amorphous Co62P25B13 / r2SCAN (remark: a learned potential made the glass) / density: 7.317 g/cm³ / mean coordination: 11 / mean bond length: 2.391 Å / formation energy: -0.177 eV/atom
Ge50Se25Te25 glass / r²SCAN+rVV10 (remark: a learned potential made the glass) / density: 5.19 g/cm³
Te35Sb33Si32 glass / r²SCAN+rVV10 (remark: a learned potential made the glass) / density: 4.975 g/cm³ / Young's modulus: 31.703 GPa / mean coordination: 3.033 / mean bond length: 2.649 Å / formation energy: 0.090 eV/atom
Al2O3-SrO-ZrO2 glass (molar ratio 69.5:22:8.5) / r²SCAN+rVV10 (remark: a learned potential made the glass) / density: 3.48 g/cm³
Al2O3-TiO2 glass (molar ratio 33.3:66.7) / r²SCAN+rVV10 (remark: a learned potential made the glass) / density: 3.682 g/cm³ / Young's modulus: 150.343 GPa / mean coordination of the cations: 5.296 / mean bond length: 1.895 Å / formation energy: -3.257 eV/atom
La2O3-Sc2O3-Al2O3 glass (molar ratio 39:31:30) / r²SCAN+rVV10 (remark: a learned potential made the glass) / density: 4.690 g/cm³ / Young's modulus: 100.082 GPa / mean coordination of the cations: 5.662 / mean bond length: 2.211 Å / formation energy: -3.595 eV/atom
amorphous La61Si30Hf9 oxynitride with 38% N / r²SCAN+rVV10 (remark: a learned potential made the glass) / density: 5.838 g/cm³ / Young's modulus: 83.243 GPa / mean coordination of the cations: 5.704 / mean bond length: 2.314 Å / formation energy: -2.746 eV/atom
Si0.61Al0.39O0.65N0.77 glass / r²SCAN+rVV10 (remark: a learned potential made the glass) / density: 2.951 g/cm³ / Young's modulus: 183.878 GPa / mean coordination of the cations: 4.122 / mean bond length: 1.761 Å / formation energy: -1.956 eV/atom